First-principles data

According to LDA (VWN), a (001)-oriented AuCuIn surface in #63 (11.3 Å thin film) (remark: doubtful: it includes the strain energy of another functional's geometry) has a surface energy γ of 1.22 J m⁻². According to WC, a (10-10)-oriented CdI2-type palladium ditelluride surface (14.2 Å thin film) (remark: doubtful: it includes the strain energy of another functional's geometry) has a surface energy γ of 0.65 J m⁻². At the MACE-MPA-0 (machine-learned potential) level, the (0001) surface of rhombohedral Bi in R-3m (7.8 Å film) shows a surface energy γ of 0.16 J m⁻². In the lab, Bi (phase not stated) shows a mean surface energy of 0.55 J/m² (523 K). At the GGA-PBE level, the (110) surface of W2Mo in Cmme (5.1 Å film) (remark: doubtful: it includes the strain energy of another functional's geometry) shows a surface energy γ of 3.25 J m⁻². At the GGA-PBEsol level, a (10-10)-oriented MnFe2 surface in #164 (13.6 Å thin film) shows a surface energy γ of 3.17 J m⁻². At the PET-OMat-S (machine-learned potential) level, a (11-20)-oriented PtSTe surface in #156 (9.6 Å thin film) shows a surface energy γ of 0.84 J m⁻². According to MACE-MPA-0 (machine-learned potential), the (10-11) surface of ilmenite-type NaNbO3 in R-3 (17.7 Å film) has a surface energy γ of 0.61 J m⁻². At the SevenNet-0 (machine-learned potential) level, a (110)-oriented ZrCu2Cd surface in #225 (4.5 Å thin film) shows a surface energy γ of 1.24 J m⁻². At the GGA-PBEsol level, the (100) surface of Ti2GaSeS2 in C2 (7.1 Å film) shows a surface energy γ of 0.62 J m⁻². At the PET-MAD-S 1.6 (machine-learned potential) level, the (11-20) surface of CdSnPAs in R3m (8.5 Å film) shows a surface energy γ of 0.59 J m⁻². At the GGA-PBE level, the (110) surface of MoCoSi in F-43m (7.8 Å film) shows a surface energy γ of 1.84 J m⁻². At the GGA-PBE level, a (11-20)-oriented RhCo surface in #166 (9.1 Å thin film) (remark: doubtful: it includes the strain energy of another functional's geometry) shows a surface energy γ of 2.20 J m⁻².